Computed values

With HSE06 on r2SCAN+rVV10 geometries, we obtain for an unsupported 2-cation-layer (001) slab cleaved from ferroelectric o-Hf0.5Zr0.5O2 (Pca21) (polar axis along c, alternating Hf and Zr planes, clean surfaces labeled by the as-cut polarization) (remark: not checked against measurements) an energy of the crystal that it was cut from relative to the bulk monoclinic (P21/c) phase of 67.1 meV per cation.
With ωB97X-D3(BJ), we obtain for gaseous TiMeCl3⁻ (doublet, anion of: trichloro(methyl)titanium) a Ti-C distance of 2.102 Å, a Ti-Cl distance (center to ligand) of 2.309 Å, a smallest C-Ti-Cl angle of 102 degrees, a largest C-Ti-Cl angle of 109 degrees, a smallest Cl-Ti-Cl angle of 108 degrees and a largest Cl-Ti-Cl angle of 115 degrees.
Calculations on the reaction SiH4* + Cl* → SiH3* + HCl* on Rh(111) precovered with 4.0 Cl per nm² (1.01 nm² cell) with optB88-vdW//rev-vdW-DF2 (remark: the same calculation in rev-vdW-DF2 missed its lab check on clean surfaces' barriers; an adsorbed state may be short-lived; it may split as it lands; the saddle has no imaginary mode on a rigid slab; a lower path, on which other bonds change too, may exist; DFT didn't follow the whole path) yield an activation barrier from the separately adsorbed reactants of 0.18 eV.
Calculations on wz-AlN with B on 25% of all cation sites, ordered into alternate cation layers along c (free of stress, Al36B12N48 per cell, coherent 180° polarization switching through the hexagonal layered form) with HSE06 on r2SCAN+rVV10 geometries yield a theoretical band gap (at the transition state) of 3.80 eV.